DFT results

LC-ωPBE-D3(BJ)/SMD//B3LYP-D4 predicts that the reaction in which H2SO4 cleaves the B–O bond of the borosilicate glass model fragment B(OH)2-OSi(OH)3 in an aqueous medium (3 further explicit waters, etchant at 1 mol/L, its parts already together, associative path) (remark: this method missed its lab check) has a Gibbs free energy barrier at 25 °C (largest rise from the reactants or any preceding minimum) of 61.9 kJ/mol and a log10 of the per-bond transition state theory rate in s⁻¹ at 25 °C with 1 M preformed etchant complex of 2.0.
PBE0-D3(BJ)//ωB97X-D3(BJ) gives the gas-phase dissociation Ag(PMe3) → Ag + PMe3 (remark: not checked against measurements) a bond dissociation energy at 0 K of 0.54 eV.
r2SCAN-D4/SMD//B3LYP-D4 predicts that the aqueous cleavage of the Si-O bond of Si(OH)2-O in the ring Si(OH)2O(SiH2O)4 (a cluster model of SiO2) by HF2⁻ (3 further explicit waters, etchant at 1 mol/L, associative path) (remark: this method missed its lab check) has a ΔG of the product complex vs. separated reactants (25 °C) of -1.4 kJ/mol.
rev-vdW-DF2 predicts that solid C4H9F3Ge (SMILES [CH3][Ge]([CH3])([CH3])[C](F)(F)F) (molecular crystal, space group P21/m, 2 formula units per primitive cell, hypothetical packing copied from the Si analogue) (remark: this method missed its lab check on differences between like compounds; this functional's sublimation energies depend on the pseudopotentials) has an electronic energy change on sublimation (no vibrational terms) of 54.4 kJ/mol, an enthalpy of sublimation at 298 K of 49.0 kJ/mol, an intermolecular cohesive energy (molecules fixed in their crystal conformation) of 55.3 kJ/mol and an energy change upon gas-phase geometry optimization of a molecule extracted from the crystal of -0.9 kJ/mol.